At the LDA level, hcp ruthenium (10-10) [#194] (thickness t = 4.6 Å) shows an E_surf of 3.4 J/m^2.

According to PET-OMat-S (machine-learned potential), the (110) surface of YVSi2 [Pmc21] (9.2 Å film) has an E_surf of 1.0 J/m^2.

At the PBE level, the (0001) surface of hexagonal La2O3 [P-3m1] (12.1 Å film) (remark: doubtful: it includes the strain energy of another functional's geometry) shows an E_surf of 0.6 J/m^2.

According to PET-OMAD-S (machine-learned potential), ordered Sn0.5Si0.5O2 (100) [#113] (thickness t = 4.5 Å) has an E_surf of 0.6 J/m^2.